compound & symmetry & functional & remark & result \\
\hline
Li$_{3}$Ni$_{4}$MnO$_{8}$ & P1, no. 1 & DFT-r2SCAN & the magnetic order is undecided & maximum magnetic moment on an individual atom 2.52 μB; lowest energy among non-FM spin configurations, referenced to FM -58 meV per magnetic atom \\
Si$_{4}$O$_{7}$(OH)$_{2}$ & C2/c, no. 15 & r2SCAN+rVV10 & - & formation energy -2.6 eV per atom \\
Cu$_{2}$Cd$_{3}$Se$_{4}$ & P$\bar{4}$2m, no. 111 & r2SCAN+rVV10 & - & atomic volume 26 Å3/atom \\
BaY$_{3}$H$_{5}$ & P4/nmm, no. 129 & DFT-r2SCAN & - & crystal density 4.24 g/cm^3; ΔE vs. competing phases 46 meV per atom; cohesive energy 3.52 eV per atom; DOS at the Fermi level 0.38 per eV per atom \\
ZrMoSi & Pnma, no. 62 & DFT-r2SCAN & - & crystal density 7.07 g/cm^3; cohesive energy 6.09 eV per atom; DOS at the Fermi level 0.42 per eV per atom \\
Cu2Te3 & Immm & r2SCAN+rVV10 & - & crystal density 6.48 g/cm^3; ΔE vs. competing phases 141 meV per atom; cohesive energy 3.07 eV per atom; DOS at the Fermi level 0.33 per eV per atom \\
SrCa2P2 & P-3m1 & r2SCANh & - & net spin moment 0.0 μ_B/atom \\
MnCrVS$_{3}$ & Cc, no. 9 & DFT-r2SCAN & - & net spin moment 0.0 μ_B/atom \\
PbHg2Cl6 & P-31m & r2SCAN+rVV10 & - & formation energy -1.0 eV per atom \\
CsTlBa$_{2}$I$_{6}$ & Pmn2$_{1}$, no. 31 & DFT-PBE & - & formation energy -1.5 eV per atom \\
ordered BiI$_{0.5}$Br$_{0.5}$ & C2/m, no. 12 & r2SCAN+D4 & - & crystal density 6.82 g/cm^3 \\
CmHfTa$_{3}$C$_{5}$ & R3m, no. 160 & DFT-r2SCAN & - & maximum magnetic moment on an individual atom 6.32 μB; magnetization 0.00 T; modulus of the electron spin polarization P(E$_{F}$) 0.0 %; lowest energy among non-FM spin configurations, referenced to FM -12 meV per magnetic atom \\